Calculated properties

crystal; symmetry; method; result
HfFe2P2; P-3m1; r²SCAN; "principal component of the electric field gradient at the hafnium site -4.01 ×10²¹ V/m²; η of the EFG at Hf 0.48; magnitude of CQ(Hf) 327 MHz; highest Hf NQR frequency 68.4 MHz; principal component of the electric field gradient at the iron site 0.95 ×10²¹ V/m²; η of the EFG at Fe 0.34"
NiCu4Zn5; P4/mmm; r²SCAN; "principal component of the electric field gradient at the nickel site 0.93 ×10²¹ V/m²; η of the EFG at Ni 0.00; magnitude of CQ(Ni) 3.66 MHz; highest Ni NQR frequency 1.83 MHz"
Y2Pt6B; R-3m; r²SCAN; "principal component of the electric field gradient at the yttrium site 0.43 ×10²¹ V/m²; η of the EFG at Y 0.00; principal component of the electric field gradient at the boron site -0.32 ×10²¹ V/m²; η of the EFG at B 0.00; magnitude of CQ(B) 0.310 MHz; highest B NQR frequency 0.155 MHz"
SrAuSn2; Cmcm; r²SCAN; "principal component of the electric field gradient at the strontium site 2.19 ×10²¹ V/m²; η of the EFG at Sr 0.84; magnitude of CQ(Sr) 16.1 MHz; highest Sr NQR frequency 2.53 MHz"
LaPtAs; I41md; r²SCAN; "principal component of the electric field gradient at the lanthanum site -1.98 ×10²¹ V/m²; η of the EFG at La 0.35; magnitude of CQ(La) 9.88 MHz; highest La NQR frequency 2.09 MHz; principal component of the electric field gradient at the arsenic site -8.47 ×10²¹ V/m²; η of the EFG at As 0.31"
BaZnAsF; P4/nmm; r²SCAN; "principal component of the electric field gradient at the fluorine site 0.86 ×10²¹ V/m²; η of the EFG at F 0.00"
Sr6BiSe4; Cmcm; r2SCAN+rVV10; "principal component of the electric field gradient at the bismuth site -34.2 ×10²¹ V/m²; η of the EFG at Bi 0.69; magnitude of CQ(Bi) 349 MHz; highest Bi NQR frequency 55.8 MHz"
SrZrSb2; R3m; r2SCAN+rVV10; "principal component of the electric field gradient at the strontium site -4.40 ×10²¹ V/m²; η of the EFG at Sr 0.00; magnitude of CQ(Sr) 32.4 MHz; highest Sr NQR frequency 5.41 MHz; principal component of the electric field gradient at the zirconium site -3.56 ×10²¹ V/m²; η of the EFG at Zr 0.00"
Pt2TiSn; Cmcm; r²SCAN; "principal component of the electric field gradient at the titanium site 3.56 ×10²¹ V/m²; η of the EFG at Ti 0.71; magnitude of CQ(Ti) 21.3 MHz; highest Ti NQR frequency 4.31 MHz; principal component of the electric field gradient at the tin site 12.7 ×10²¹ V/m²; η of the EFG at Sn 0.93"
Ga2Ti5N3; R-3m; r²SCAN; "principal component of the electric field gradient at the gallium site -14.6 ×10²¹ V/m²; η of the EFG at Ga 0.00; magnitude of CQ(Ga) 60.4 MHz; highest Ga NQR frequency 30.2 MHz"
Ca2CuBe2P3; P63/mmc; r²SCAN; "principal component of the electric field gradient at the calcium site -0.83 ×10²¹ V/m²; η of the EFG at Ca 0.00; magnitude of CQ(Ca) 0.820 MHz; highest Ca NQR frequency 0.176 MHz; principal component of the electric field gradient at the copper site 13.8 ×10²¹ V/m²; η of the EFG at Cu 0.00"
Ta4Ru5In; P4/mmm; r²SCAN; "principal component of the electric field gradient at the indium site -3.90 ×10²¹ V/m²; η of the EFG at In 0.00; magnitude of CQ(In) 72.8 MHz; highest In NQR frequency 12.1 MHz"
CaLa2B10O19; C2; r²SCAN; "principal component of the electric field gradient at the calcium site -3.19 ×10²¹ V/m²; η of the EFG at Ca 0.43; magnitude of CQ(Ca) 3.15 MHz; highest Ca NQR frequency 0.662 MHz; principal component of the electric field gradient at the lanthanum site -9.99 ×10²¹ V/m²; η of the EFG at La 0.42"
CaCuCrTe3; P21/m; r2SCAN+rVV10; "principal component of the electric field gradient at the calcium site 1.02 ×10²¹ V/m²; η of the EFG at Ca 0.54; magnitude of CQ(Ca) 1.01 MHz; highest Ca NQR frequency 0.210 MHz; principal component of the electric field gradient at the copper site 1.35 ×10²¹ V/m²; η of the EFG at Cu 0.87"
SrNi4Si4; P42/nmc; r²SCAN; "principal component of the electric field gradient at the strontium site -0.36 ×10²¹ V/m²; η of the EFG at Sr 0.00; magnitude of CQ(Sr) 2.64 MHz; highest Sr NQR frequency 0.440 MHz; principal component of the electric field gradient at the nickel site 1.36 ×10²¹ V/m²; η of the EFG at Ni 0.05"
RbGdMgSe3; Cmcm; r2SCAN+rVV10; "principal component of the electric field gradient at the rubidium site 1.02 ×10²¹ V/m²; η of the EFG at Rb 0.38; magnitude of CQ(Rb) 3.29 MHz; highest Rb NQR frequency 1.69 MHz; principal component of the electric field gradient at the gadolinium site 8.77 ×10²¹ V/m²; η of the EFG at Gd 0.44"
Ba2CaB18; P4/mmm; r²SCAN; "principal component of the electric field gradient at the barium site -0.10 ×10²¹ V/m²; η of the EFG at Ba 0.00; magnitude of CQ(Ba) 0.549 MHz; highest Ba NQR frequency 0.274 MHz; principal component of the electric field gradient at the calcium site -0.07 ×10²¹ V/m²; η of the EFG at Ca 0.00"
CuNiF6; R-3; r2SCAN+U; "principal component of the electric field gradient at the copper site -0.192 ×10²¹ V/m²; η of the EFG at Cu 0.00; magnitude of CQ(Cu) 1.02 MHz; highest Cu NQR frequency 0.511 MHz; principal component of the electric field gradient at the nickel site 15.6 ×10²¹ V/m²; η of the EFG at Ni 0.00"
HfFeSi; Pnma; r²SCAN; "principal component of the electric field gradient at the silicon site 1.08 ×10²¹ V/m²; η of the EFG at Si 0.12"
RbNaPtF6; P312; r²SCAN; "principal component of the electric field gradient at the rubidium site -3.77 ×10²¹ V/m²; η of the EFG at Rb 0.00; magnitude of CQ(Rb) 12.2 MHz; highest Rb NQR frequency 6.09 MHz; principal component of the electric field gradient at the sodium site 0.75 ×10²¹ V/m²; η of the EFG at Na 0.00"
BaCa2F8; C2/m; r²SCAN; "principal component of the electric field gradient at the barium site 12.0 ×10²¹ V/m²; η of the EFG at Ba 0.70; magnitude of CQ(Ba) 68.7 MHz; highest Ba NQR frequency 37.1 MHz; principal component of the electric field gradient at the calcium site 3.18 ×10²¹ V/m²; η of the EFG at Ca 0.35"
Ti13Ni2; P-1; r²SCAN; "principal component of the electric field gradient at the nickel site -3.60 ×10²¹ V/m²; η of the EFG at Ni 0.40; magnitude of CQ(Ni) 14.1 MHz; highest Ni NQR frequency 7.23 MHz"
ScMg4Pt15; P4/mmm; r²SCAN; "principal component of the electric field gradient at the scandium site -0.09 ×10²¹ V/m²; η of the EFG at Sc 0.00; magnitude of CQ(Sc) 0.495 MHz; highest Sc NQR frequency 0.106 MHz"
NaCd2AlO4; I-42m; r²SCAN; "principal component of the electric field gradient at the aluminum site 0.62 ×10²¹ V/m²; η of the EFG at Al 0.00; magnitude of CQ(Al) 2.19 MHz; highest Al NQR frequency 0.657 MHz; principal component of the electric field gradient at the oxygen site -3.96 ×10²¹ V/m²; η of the EFG at O 0.50"
RbNa(SH)2; I4/m; r²SCAN; "principal component of the electric field gradient at the sulfur site 17.3 ×10²¹ V/m²; η of the EFG at S 0.05; magnitude of CQ(S) 29.1 MHz; highest S NQR frequency 14.6 MHz"
YHf2Zn6; P6/mmm; r²SCAN; "principal component of the electric field gradient at the yttrium site -1.83 ×10²¹ V/m²; η of the EFG at Y 0.00; principal component of the electric field gradient at the hafnium site -27.4 ×10²¹ V/m²; η of the EFG at Hf 0.00; magnitude of CQ(Hf) 2236 MHz; highest Hf NQR frequency 479 MHz"
Ba2Pd4CuGa3; P-4m2; r²SCAN; "principal component of the electric field gradient at the barium site -1.95 ×10²¹ V/m²; η of the EFG at Ba 0.99; magnitude of CQ(Ba) 11.1 MHz; highest Ba NQR frequency 6.40 MHz; principal component of the electric field gradient at the copper site 1.69 ×10²¹ V/m²; η of the EFG at Cu 0.00"
Y6BSe5; C2/m; r²SCAN; principal component of the electric field gradient at the boron site -0.03 ×10²¹ V/m²
Y2PdCu2; C2/m; r²SCAN; "principal component of the electric field gradient at the palladium site -8.09 ×10²¹ V/m²; η of the EFG at Pd 0.51; magnitude of CQ(Pd) 129 MHz; highest Pd NQR frequency 37.0 MHz"
Y3BiTe2; Immm; r2SCAN+rVV10; "principal component of the electric field gradient at the bismuth site -2.51 ×10²¹ V/m²; η of the EFG at Bi 0.75; magnitude of CQ(Bi) 25.6 MHz; highest Bi NQR frequency 4.07 MHz; principal component of the electric field gradient at the tellurium site 0.99 ×10²¹ V/m²; η of the EFG at Te 0.65"
Ni8GaAs2; C2/m; r²SCAN; "principal component of the electric field gradient at the gallium site -4.09 ×10²¹ V/m²; η of the EFG at Ga 0.09; magnitude of CQ(Ga) 16.9 MHz; highest Ga NQR frequency 8.47 MHz; principal component of the electric field gradient at the arsenic site -4.93 ×10²¹ V/m²; η of the EFG at As 0.66"
RhPt4B3; Cc; r²SCAN; "principal component of the electric field gradient at the rhodium site -6.67 ×10²¹ V/m²; η of the EFG at Rh 0.51"